Simulation summary

r2SCAN+rVV10 run on TiN(100) (clean surface), N,N-dimethylaniline adsorbed, lateral cell area: 1.16 nm² finished: shortest nitrogen–titanium distance, from the molecule to the surface = 2.59 Å, adsorbate net charge from Bader analysis = -0.09 e